Crystal, Space group, Functional, Volume [Å³/atom]
Rb6Cr7Te10, Amm2, r²SCAN, 35.5